Formula; Symmetry; Theory; Remark; Formation energy [eV/atom]; expt.
Pb2TlKBr6; R3; PBEsol; -; -1.2; -
AlInPSb; P2221; PBEsol+D3(BJ)+SOC; -; -0.1; -
TiSc2Te4; Cmmm; PBEsol; -; -1.0; -
AuLaOS; Cmme; MACE-MPA-0+D3(BJ) (machine-learned potential); -; -2.2; -
Pd5PtGeSi2; Amm2; r2SCAN; -; -0.6; -
InPdAu; C2/m; LDA; doubtful: it includes the strain energy of another functional's geometry; -0.3; -
BaAg2SiSe4; I222; SevenNet-0 (machine-learned potential); -; -0.8; -
Zn4HgMg3S8; P3m1; HSE06; doubtful: it includes the strain energy of another functional's geometry; -1.1; -
CaRb2Cl2I2; I4/mmm; PBEsol; -; -2.0; -
CaO4; P2/m; RPA@r²SCAN; doubtful: it includes the strain energy of another functional's geometry; -1.1; -
Cu10PtCo; C2/m; TM; doubtful: it includes the strain energy of another functional's geometry; 0.0; -
SnZr2Se6; P-3m1; r²SCAN+D3(BJ); -; -1.2; -
ZnPd2Zr3; P4mm; r²SCAN+D3(BJ); -; -0.5; -
YRbTe2; R-3m; PBEsol; -; -1.4; -
GaInBa6O10; I-42m; WC; doubtful: it includes the strain energy of another functional's geometry; -2.4; -
V6RhNi; Pm-3; r2SCAN; -; -0.3; -
InAsO4; I41/a; RPA@r²SCAN; -; -1.7; InAsO4 (phase not stated): formation enthalpy -233.8 kcal/mol (298 K)
HfZr2Cu; P4/mmm; r2SCAN; -; -0.1; -
Sn4AgCdMg2Sr2; C222; LDA; -; -0.5; -
PtSiS; Pca21; PET-MAD-S 1.6 (machine-learned potential); -; -0.8; -
SnGe5SiC; Pm; PBEsol; -; 0.3; -
Pt5W; R32; LDA; doubtful: it includes the strain energy of another functional's geometry; -0.2; -
PbYO2Cl; I4mm; HSE06; -; -2.4; -
Hf2InAlC; P4/mmm; LDA; -; -0.3; -